{"compound": "Ga2CaB2O7", "space_group": "Cmcm", "method": "r²SCAN", "bulk modulus K [GPa]": 97}
{"compound": "barium tin sulfide (Ba3SnS4)", "space_group": "Pm-3m", "method": "r²SCAN", "bulk modulus K [GPa]": 47}